First-principles data

crystal; space group; case; method; remark; result; measured
orthorhombic HgCu2SiTe4; Aem2, orthorhombic; -; GGA-PBEsol; -; formation enthalpy -0.06 eV per atom; -
orthorhombic Ti2ZrBa3O9; Pmm2, orthorhombic; uniaxial strain ∥ [001]: -1%; GGA-PBEsol; -; "energy difference ΔE with respect to the unstrained lattice 0.805 meV atom⁻¹; uniaxial stress σ (positive in tension) -1.699 GPa"; -
LiNbS3; R-3; +1.5% uniaxial strain along [1-100]; WC; doubtful; CBM effective mass 0.89 m_e; -
rhombohedral FeBiO3; R3m, rhombohedral; -; GGA-PBE; -; magnetic moment 0.00 Bohr magnetons per atom; FeBiO3 (perovskite): saturation moment per atom = 0.01 μB (in a saturating field, 5 K, weak ferromagnetism of canted antiferromagnet, epitaxial film, SQUID magnetometry)